| Crystal | Space group | Method | Incompressibility [GPa] |
|---|---|---|---|
| Co$_{12}$Zr$_{2}$Si$_{7}$ | P$\bar{6}$, hexagonal | r2SCAN | 206 |
| GaBa$_{2}$AsO | P2$_{1}$/m, monoclinic | r2SCAN+rVV10 | 42 |
| CaCu5Al7 | Imm2 | r2SCAN | 109 |
| FeLi$_{4}$N$_{2}$ | P$\bar{1}$, triclinic | r2SCAN | 50 |
| SrGe$_{2}$As$_{2}$ | P4$_{2}$mc, tetragonal | r2SCAN+rVV10 | 54 |
| CaCr2Al10 | P4/nmm | r2SCAN | 84 |
| CuSc$_{3}$C$_{2}$ | P6$_{3}$/mmc, hexagonal | r2SCAN | 96 |
| christelite (Cu$_{2}$Zn$_{3}$(SO$_{4}$)$_{2}$(OH)$_{6}$·4H$_{2}$O) | - | r2SCAN | 43 |
| Bi$_{4}$ZnLa$_{2}$ | P$\bar{4}$m2, tetragonal | r2SCAN+rVV10 | 57 |
| TiHfC$_{2}$ | R$\bar{3}$m, rhombohedral | r2SCAN | 250 |
| Co$_{2}$V$_{2}$Y | I4/mmm, tetragonal | r2SCAN | 147 |
| CoY$_{6}$Te$_{2}$ | Amm2, orthorhombic | r2SCAN+rVV10 | 59 |